Calculated properties

At the r²SCAN level, AcOCl [P4/nmm] shows a heat of formation of -3.52 eV per atom.
At the r²SCAN level, the B₃IrNi₄ (102) surface [I4/mcm, #140] (NM calculation) (remark: perhaps lowered by a distortion) shows a surface energy per unit area of 1.74 J/m2.
According to r²SCAN, Ba₂Ga₂Ir₅ [R3̄m, #166] has an elastic shear modulus of 62 GPa and an E-modulus of 164 GPa.
At the r²SCAN level, the double perovskite barium yttrium niobate (100) surface (differently terminated) shows a surface energy per unit area of 1.29 J/m2.
According to r²SCAN, Ag2Hg2SiSe2S3 [C2] has a net magnetization of 0.00 μB per atom.
At the r2SCAN+rVV10 level, the HfO₈Ti₃ (111) surface [Cm, #8] shows a surface energy per unit area of 1.17 J/m2.
According to HSE06, Ca₂KO₁₀Ta₃ [P1̄, #2] has a theoretical minimum direct energy gap of 4.28 eV.
At the r2SCAN+rVV10 level, the thallium(I) orthophosphate (101̄0) surface [P6₃, #173] shows an ionization energy of 5.30 eV.
According to r2SCAN, against HSE06's band edges, Si incorporated on the vanadium sublattice in monazite-type lanthanum orthovanadate has an acceptor level position above E_v of 1.51 eV and a trap depth of the deepest defect level, relative to the nearest band edge of 1.51 eV.
According to r2SCAN+rVV10, ZnGa2TeSe3 [P1] has an atomic volume of 25.3 Å^3/atom.
According to r2SCAN, against HSE06's band edges, interstitial Cu in LuYAl2O6 [P21/m] has a donor ionization energy ΔE_D from the conduction band edge of 1.80 eV, a trap depth of the deepest defect level, relative to the nearest band edge of 2.02 eV and an acceptor level position above E_v of 6.09 eV.
At the r²SCAN level, the CNTh (201̄) surface [C2/m, #12] (remark: on (20−1), with the saddle 0.06 eV below the gas) shows a DFT-r2SCAN reaction barrier for NH₃ dissociation starting from the free molecule and clean surface of 0.00 eV.